Computed values

[r²SCAN+rVV10] Sn7GeO8 (P4mm), Al substituting for Sn (site 3 of 5), 1 in 14: unit-cell parameter a = 5.287 Å, cell length c = 9.308 Å, average distance from the dopant site to its 4 nearest neighbors = 1.836 Å, relative change in volume per atom = -2.945 %
[HSEsol] RbZnI3 (No. 12), (001) face, 5.8 Å thick: electron affinity χ = 2.02 eV
[DFT (r2SCAN)] Sc2AsPO8 (No. 38): Debye temperature from elastic constants = 565.7 K
[HSEsol] Pd3PtZnCd (I4/mmm): average volume per atom = 14.9 Å³/atom
[DFT (r2SCAN)] YIr4Ge6 (No. 121): DOS within ~0.4 eV of E_F = 0.283 states/eV per atom
[DFT (r2SCAN)] Ca5SbP2 (Fmmm), Se substituting for P, 1 in 8: substitution energy E_sub = -1.00 eV
[DFT (r2SCAN)] rock salt HfC (No. 225): unit-cell parameter a = 4.634 Å, volumetric mass density = 12.71 g/cc, average nearest-neighbor distance = 2.317 Å, avg. distance from C to its 6 NNs = 2.317 Å; vs expt.: a = 4.641 Å, density 12.2 g/cm³ (fcc, pyrolytic deposit)
[DFT (r2SCAN)] CoPtSe4 (No. 10), nanosheet, 1-layer-thick film: work function Φ = 5.73 eV
[DFT (r2SCAN)] Sn4SbP2 (No. 166), (11-20) face, 10.2 Å thick: work function Φ = 4.34 eV
[DFT (PBEsol)] La2PtPd, thin film exposing the (11-20) face, approx. thickness: 8 Å, orientation: {110} (parent cubic basis), substitution: Gd for outermost La: spin polarization near the Fermi level = -55.34 %, maximum local spin moment = 6.953 Bohr magnetons
[DFT (r2SCAN)] Ta4PtNi (No. 124), (101) face, 5.9 Å thick: DOS within ~0.2 eV of E_F = 1.036 states/eV per atom
[DFT (r2SCAN)] TaPt (No. 123), (110) face, 13.8 Å thick: DOS within ~0.2 eV of E_F = 0.725 states/eV per atom
[DFT (r2SCAN)] CaInN (No. 129), (100) face, 10.9 Å thick: surface energy γ = 0.94 J/m^2
[DFT (r2SCAN)] TaPd2Zn, thin film exposing the (110) face, t ≈ 8 Å, outermost Pd atoms replaced with Rh: DOS within ~0.2 eV of E_F = 0.699 states/eV per atom
[PET-OMAD-S (machine-learned potential)] Sr2Pt3AgSn4 (No. 115), neutral Ag_Pt center (4-fold site), 30-site supercell, all Δμ = 0 relative to the elemental phases: ΔE_f = 0.72 eV
[HSE12] Mo6MnTe6 (No. 12), neutral Te_Mo center (site 2 of 3), 26 atoms per supercell (remark: not the ground state): net spin magnetic moment per cell = 8 Bohr magnetons, maximum local spin moment = 4.630 Bohr magnetons
[DFT (PBEsol)] BaPtZnIn (No. 160), Fe_Pt center, substitution level 1/8: substitution energy E_sub = 2.58 eV
[DFT (PBEsol)] In2AlP2Sb (Cm), Ge substituting for Sb, 1 in 5: calculated widest band gap in the vicinity of the Fermi level = 0.555 eV, calculated energy of the lowest unoccupied state relative to the highest occupied state = 0.000 eV
[DFT (PBEsol)] Mg2PdBi (No. 123), (110) face, 9.3 Å thick: work function Φ = 4.02 eV
[HSE06+D3] ScHI2 (No. 63): calculated energy band gap = 2.93 eV
[DFT (PBEsol)] GdB2 (No. 191), (11-20) face, 8.2 Å thick: DOS within ~0.2 eV of E_F = 0.465 states/eV per atom, spin polarization near the Fermi level = -25.97 %, maximum local spin moment = 6.977 Bohr magnetons
[DFT (r2SCAN)] Ga6Te4SeS, neutral V_Te center (site 4 of 4) in a sheet, 60 atoms per supercell (remark: doubtful): electron affinity χ = 4.32 eV
[DFT (LDA)] Sc3Zn8Al (No. 160), Sn_Al center, substitution level 1/4 (remark: doubtful: it includes the strain energy of another functional's geometry): substitution energy E_sub = 0.19 eV
[DFT (PBEsol)] UFeAs2 (P4/nmm), Co substituting for Fe, 25% Co (remark: doubtful): unit-cell parameter a = 3.944 Å, cell length c = 8.582 Å, average distance from the dopant site to its 4 nearest neighbors = 2.389 Å, relative change in volume per atom = 0.735 %